Simulation summary

crystal	symmetry	system	method	remark	specific surface energy [J m⁻²]
BaCaCoN₂	C2/m	(0 0 1)-oriented surface, top layer Ba, then N	r²SCAN	The ionisation energy lies outside the usual range, so it may be wrong	0.47
rocksalt silver monofluoride	Fm3̄m	(3 1 1)-oriented surface, top layer half a plane of Ag, then F	r²SCAN	-	0.42
C49 hafnium digermanide	-	(0 0 1)-oriented surface, top layer half a plane of HfGe₂, then HfGe₂	r²SCAN	-	1.18
Mo₃NiB₃	Cmcm	(0 0 1)-oriented surface, top layer half a plane of Ni, then MoB	r²SCAN	-	3.35